Calculated properties

WC gives LiCu<sub>2</sub>TaSe<sub>2</sub>S<sub>2</sub> [P2] a formation energy referenced to the P-42m phases of LiCu<sub>2</sub>TaSe<sub>4</sub> and LiCu<sub>2</sub>TaS<sub>4</sub> of -4.020 meV per atom.